Simulation summary

| Crystal | Space group | Theory | O K-edge linear dichroism [Mb] | Energy of the first O K-edge peak below the conduction band minimum (BSE) [eV] |
|---|---|---|---|---|
| oxygen difluoride (OF<sub>2</sub>) | No. 44 | BSE on r²SCAN | 24.07 | 8.4 |